Calculated properties

Within r2SCAN, UTh₃Sr₃N₈ (space group R3̄m, No. 166) is found to have a conduction-band density-of-states effective mass of 3.9 mₑ, an effective density of states in the conduction band at room temperature of 2e+20 cm⁻³, an energy separation between the two lowest conduction bands of 0.47 eV, a hole effective mass mh* of 1.5 mₑ, a mdh* of 2.9 mₑ and a NV (300 K) of 1.3e+20 cm⁻³.

NaKSeO₄ (space group I4̄, No. 82) was studied in r2SCAN, where its conduction-band density-of-states effective mass equals 0.62 mₑ, its effective density of states in the conduction band at room temperature equals 1.2e+19 cm⁻³, its energy separation between the two lowest conduction bands equals 3.23 eV and its splitting of the top two valence bands equals 0.00 eV.

Within r2SCAN+rVV10, Nb₂S₂IBr (space group Imm2, No. 44) is found to have a conduction-band density-of-states effective mass of 2.0 mₑ, an effective density of states in the conduction band at room temperature of 7.2e+19 cm⁻³, an energy separation between the two lowest conduction bands of 0.37 eV, a hole effective mass mh* of 4.3 mₑ, a mdh* of 4.2 mₑ and a NV (300 K) of 2.2e+20 cm⁻³.

Al₄BaO₇ (space group Pmn2₁, No. 31) was studied in r2SCAN, where its conduction-band density-of-states effective mass equals 0.42 mₑ, its effective density of states in the conduction band at room temperature equals 6.8e+18 cm⁻³, its energy separation between the two lowest conduction bands equals 1.03 eV, its hole effective mass mh* equals 8.9 mₑ, its mdh* equals 13 mₑ and its NV (300 K) equals 1.1e+21 cm⁻³.